[r²SCAN] CKN (space group Pmmn): average electronic part of the relative permittivity = 2.026, static refractive index n(0) averaged over directions = 1.423; vs measured: CKN (cubic, Fm-3m): refractive index 1.41 (at 589 nm)
[r²SCAN] ScZnRhO4 (space group Imma), -0.75% biaxial strain in the (100) plane (remark: doubtful): average electronic part of the relative permittivity = 5.409, static refractive index n(0) averaged over directions = 2.326
[PBEsol] BrSbSr2 (space group R-3m) (remark: doubtful): average electronic part of the relative permittivity = 6.983, static refractive index n(0) averaged over directions = 2.643
[r²SCAN] Bi2CaF10Sr (space group C2): average electronic part of the relative permittivity = 2.852, static refractive index n(0) averaged over directions = 1.689
[r²SCAN] As5Ca5P3 (space group Cm): average electronic part of the relative permittivity = 9.117, static refractive index n(0) averaged over directions = 3.019
[SOGGA] GaInSe3TeZn (space group P1) (remark: doubtful): average electronic part of the relative permittivity = 8.386, static refractive index n(0) averaged over directions = 2.896
[AK13] SbVO4 (space group C2): average electronic part of the relative permittivity = 4.058, static refractive index n(0) averaged over directions = 2.014
[PBEsol] Cu2Al2Se3S (space group C2) (remark: doubtful): average electronic part of the relative permittivity = 7.957, static refractive index n(0) averaged over directions = 2.821
[r²SCAN+D3(BJ)] AlCaO6SrTa (space group F-43m): average electronic part of the relative permittivity = 4.024, static refractive index n(0) averaged over directions = 2.006, optical birefringence (extraordinary minus ordinary) = 0.000
[N12] AlBi2O6Sc (space group R3), +0.75% (0001) biaxial strain: average electronic part of the relative permittivity = 5.745, static refractive index n(0) averaged over directions = 2.397, optical birefringence (extraordinary minus ordinary) = -0.074
[SOGGA11] TeZn (space group P42/mnm): average electronic part of the relative permittivity = 6.877, static refractive index n(0) averaged over directions = 2.622; vs measured: TeZn (F-43m): electronic permittivity 7.28 (300 K), refractive index 3.1 (single crystal, at 590 nm)
[r²SCAN+D3(BJ)] Al3As2InP2 (space group R3m), at p = 2 GPa: average electronic part of the relative permittivity = 8.208, static refractive index n(0) averaged over directions = 2.865, optical birefringence (extraordinary minus ordinary) = 0.027
[r²SCAN+D3(BJ)-ATM] cubic AlF3: average electronic part of the relative permittivity = 1.854, static refractive index n(0) averaged over directions = 1.361, optical birefringence (extraordinary minus ordinary) = 0.000; vs measured: AlF3 (R-3c): refractive index 1.385
[r²SCAN+D4] beta-Ca3N2: average electronic part of the relative permittivity = 5.982, static refractive index n(0) averaged over directions = 2.446
[PBEsol] AgN2NaO6 (space group R-3): average electronic part of the relative permittivity = 3.157, static refractive index n(0) averaged over directions = 1.777
[PBEsol] S2SeSr5Te2 (space group C2/m): average electronic part of the relative permittivity = 5.618, static refractive index n(0) averaged over directions = 2.370
[PBEsol] AgInSe2O8 (space group C2/m) (remark: doubtful): average electronic part of the relative permittivity = 4.012, static refractive index n(0) averaged over directions = 2.003
[PBEsol] GaPSe2Te2 (space group P1) (remark: doubtful): average electronic part of the relative permittivity = 12.25, static refractive index n(0) averaged over directions = 3.500
[PBEsol] Li3NaSe6Zr2 (space group C2) (remark: doubtful): average electronic part of the relative permittivity = 8.920, static refractive index n(0) averaged over directions = 2.987
[PBEsol] CdMg2S2Se2Zn (space group Cm): average electronic part of the relative permittivity = 5.526, static refractive index n(0) averaged over directions = 2.351
[PBEsol] BeCdGe2P4 (space group I-4) (remark: doubtful): average electronic part of the relative permittivity = 12.10, lattice thermal conductivity (κ_xx + κ_yy + κ_zz)/3 at 300 K = 19.40 W/(m·K), in-plane (⊥ c) lattice thermal conductivity at 300 K = 20.17 W/(m·K), lattice thermal conductivity parallel to c (300 K) = 17.85 W/(m·K), mean κ_lat of the monoisotopic crystal at T = 300 K = 20.94 W/(m·K), static refractive index n(0) averaged over directions = 3.478
[N12] Cs2KNaOI2 (space group Immm), -2.4% biaxial strain in the (001) plane: average electronic part of the relative permittivity = 3.170, static refractive index n(0) averaged over directions = 1.780
[r²SCAN+D3(BJ)-ATM] Al3GaN4 (space group Pmn21): average electronic part of the relative permittivity = 4.460, static refractive index n(0) averaged over directions = 2.112
[r²SCAN] Ag2HISe (space group P21/m) (remark: doubtful): average electronic part of the relative permittivity = 5.375, static refractive index n(0) averaged over directions = 2.318